Computed values

We ran SevenNet-0 (machine-learned potential) on V5W4Ru (space group No. 123) and found that its volume is 14.4 Å³ per atom. When Sc6Te5 (space group No. 12) is calculated with r²SCAN, the mean distance from Te to its 6 nearest neighbours is 2.959 Å. We ran r²SCAN on CaGaBSnO6 (space group R3) (remark: doubtful: the cell and its end members may not have kept one structure) and found that its energy of mixing from CaB2SnO6 and CaGa2SnO6 in the R-3 structure is 128.3 meV/atom. We ran SCAN on HfNb2VN4 (space group No. 156) and found that its density of states within about 0.4 eV of the Fermi level is 0.301 states/eV per atom. We ran WC on Sc2Ag2HfZrS8 (space group C2/m) (remark: doubtful: it includes the strain energy of another functional's geometry) and found that its energy of mixing from ScAgZrS4 and ScAgHfS4 in the Imma structure is 0.044 meV/atom. We ran r²SCAN+D3(BJ)-ATM on the (11-20) surface of Ba4SiGe (space group R-3m) (11.1 Å film) and found that its calculated smallest direct gap is 0.226 eV. When BaZn2Bi2(100) (space group No. 139) (10.0 Å film) is calculated with SOGGA (remark: doubtful: it includes the strain energy of another functional's geometry), the surface energy is 0.50 J/m². We ran HISS on gallium-site silicon (site 1 of 5) in SrZn3Ga9 (space group No. 12) (11.1% Si) and found that its density of states within about 0.4 eV of the Fermi level is 0.289 states/eV per atom.